[GGA-PBEsol] AgTeF6 in Fm-3m, (110) surface, 9.1 Å film (remark: doubtful): work function φ = 6.7 eV
[r²SCAN] CaY2ZrP4 in P2/m: lattice constant a = 6.816 angstrom, b-axis lattice constant = 3.954 angstrom, unit-cell parameter c = 6.896 angstrom
[HSEsol] Fr2RbNbTe4(100) surface in I-42m, film 18.4 angstroms in thickness (remark: doubtful: the cells may differ in a second way, such as a distortion that only some of them made, so their differences needn't come from the stated change): ionization potential = 5.2 eV
[r²SCAN] TaVPt14 in P4/mmm, neutral vanadium on the Pt site (site 5 of 5), 32 atoms/cell (remark: doubtful): total magnetic moment per cell = 2.302 μB
[rVV10] kawazulite (Bi2Te2Se), Cd substitutional on Bi (Cd_Bi), sublattice concentration 1/14: substitution energy E_sub = 0.5 eV
[LDA] RuO2 in P42/mnm, Zr substituting for Ru, 1 in 8 (remark: doubtful: it includes the strain energy of another functional's geometry): substitution energy E_sub = -5.8 eV
[WC] InGa2As2Sb(010) surface in Cm, film 10.5 angstroms in thickness (remark: doubtful: it includes the strain energy of another functional's geometry): γ_surf = 0.6 J/m²
[GGA-PBEsol] La6P5S in C2/m: ΔH_f = -1.7 eV per atom
[GGA-PBEsol] Cu2TeSe3(010) surface in Cc, film 11.4 angstroms in thickness: ionization potential = 4.7 eV
[vdW-DF2] Sc8Ir2CuAu3In2 in Pm (remark: doubtful: it includes the strain energy of another functional's geometry): ΔH_f = -0.7 eV per atom
[HISS] LiBaBi(100) surface in P4/nmm, film 14.9 angstroms in thickness: calculated lowest direct band-gap energy E_dir = 1.343 eV
[PET-OMat-S (machine-learned potential)] YNiIn(10-10) surface in P-62m, film 19.1 angstroms in thickness: γ_surf = 1.2 J/m²
[GGA-PBEsol] Pd2SbTe3 in P-3: near-Fermi-level density of states (DOS, window half-width ≈ 0.4 eV) = 0.454 states/eV per atom
[MVS] In5GaS8 in I-4: near-Fermi-level density of states (DOS, window half-width ≈ 0.4 eV) = 0.235 states/eV per atom
[r²SCAN] orthorhombic La2CoO4 in Cmce, N substituting for O (6-fold site), 1 in 16 (remark: doubtful): total magnetic moment per cell = 9 μB
[HSE] RbK5P2 in P3m1, (11-20) surface, 14.1 Å film: calculated band gap = 0.4 eV